{"formula": "Sr₂PbS₃", "sg": "P3̄m1, no. 164", "xc": "r2SCAN+rVV10", "magnetic moment [μ_B/atom]": 0.00}
{"formula": "LaFe₉Si₄", "sg": "I4/mcm, no. 140", "xc": "DFT-r2SCAN", "remark": "the magnetic order is undecided", "magnetic moment [μ_B/atom]": 1.55}
{"formula": "KVWBr6", "sg": "P3", "xc": "r2SCAN+U", "magnetic moment [μ_B/atom]": 0.00}
{"formula": "VNiP", "sg": "Pnma, no. 62", "xc": "DFT-PBE", "magnetic moment [μ_B/atom]": 0.00}
{"formula": "Rb₂SnAs₂", "sg": "Ibam, no. 72", "xc": "r2SCAN+rVV10", "magnetic moment [μ_B/atom]": 0.00}
{"formula": "Eu₃AsN", "sg": "Pm3̄m, no. 221", "xc": "DFT-r2SCAN", "magnetic moment [μ_B/atom]": 4.20}
{"formula": "NpPtSn", "sg": "F-43m", "xc": "r2SCAN+rVV10", "magnetic moment [μ_B/atom]": 0.00}
{"formula": "Sr₂CrWO₆", "sg": "I4/m, no. 87", "xc": "r2SCAN+U+rVV10", "magnetic moment [μ_B/atom]": 0.00}
{"formula": "MnBO₃", "sg": "Pnma, no. 62", "xc": "r2SCAN+U", "magnetic moment [μ_B/atom]": 0.80}
{"formula": "BaAl₂Se₄", "sg": "Cccm, no. 66", "xc": "DFT-r2SCAN", "magnetic moment [μ_B/atom]": 0.00}
{"formula": "NaMgP", "sg": "P6̄2m, no. 189", "xc": "r2SCAN+rVV10", "magnetic moment [μ_B/atom]": 0.00}
{"formula": "RbPdCrF₆", "sg": "P4₂/mmc, no. 131", "xc": "r2SCAN+U", "magnetic moment [μ_B/atom]": 0.56}
{"formula": "TaOsSn", "sg": "F4̄3m, no. 216", "xc": "DFT-PBE", "magnetic moment [μ_B/atom]": 0.00}
{"formula": "Li₂S", "sg": "Pnma, no. 62", "xc": "DFT-HSE06", "magnetic moment [μ_B/atom]": 0.00}
{"formula": "LuMn5Bi6", "sg": "P-3m1", "xc": "DFT-r2SCAN", "magnetic moment [μ_B/atom]": 1.66}
{"formula": "Li₂ClF", "sg": "P4/mmm, no. 123", "xc": "DFT-r2SCAN", "magnetic moment [μ_B/atom]": 0.00}
{"formula": "PbLa₃Te₃", "sg": "C2, no. 5", "xc": "r2SCAN+rVV10", "magnetic moment [μ_B/atom]": 0.00}
{"formula": "Li₂MoNF₅", "sg": "P1̄, no. 2", "xc": "DFT-r2SCAN", "magnetic moment [μ_B/atom]": 0.00}
{"formula": "Li₂Cu₂HfS₄", "sg": "P4̄2m, no. 111", "xc": "DFT-PBE", "magnetic moment [μ_B/atom]": 0.00}
{"formula": "SiAs₂", "sg": "P3̄, no. 147", "xc": "r2SCAN+rVV10", "magnetic moment [μ_B/atom]": 0.00}
{"formula": "FePdOCl₃", "sg": "Pmn2₁, no. 31", "xc": "r2SCAN+U+rVV10", "magnetic moment [μ_B/atom]": 0.00}
{"formula": "RbAuUNTe", "sg": "P4/nmm, no. 129", "xc": "DFT-r2SCAN", "remark": "the magnetic order is undecided", "magnetic moment [μ_B/atom]": 0.00}
{"formula": "CaZnSn", "sg": "P6̄m2, no. 187", "xc": "DFT-r2SCAN", "magnetic moment [μ_B/atom]": 0.00}
{"formula": "Be4Al5Mo3O16", "sg": "Pm", "xc": "DFT-r2SCAN", "remark": "the magnetic order is undecided", "magnetic moment [μ_B/atom]": 0.11}